{"compound": "trigonal Ni-Ag-Cu-In compound Ni2AgCuIn2", "space_group": "P3m1", "system": "(11-20) biaxial strain, ε = -3%", "method": "SevenNet-l3i5 (machine-learned potential)", "mean atomic volume [Å³ per atom]": 15.3}